When BeO (P63mc) is measured, the thermal conductivity is 250 W/(m K) (substrate).
Task: estimate the Slack's formula on r²SCAN's elastic constants result for α-beryllia.
Answer: lattice thermal conductivity at 300 K by Slack's formula 129.9 W/(m K)

Task: estimate the Slack's formula on r²SCAN's elastic constants result for Al2WO6 (P-31m).
Answer: lattice thermal conductivity at 300 K by Slack's formula 59.6 W/(m K)

Q: What does Slack's formula on r²SCAN's elastic constants give for BeCN2 (P21/c)?
A: The lattice thermal conductivity at 300 K by Slack's formula is 15.7 W/(m K).

Task: estimate the Slack's formula on r²SCAN's elastic constants result for ScTh3P2O3N (P3m1).
Answer: lattice thermal conductivity at 300 K by Slack's formula 12.4 W/(m K)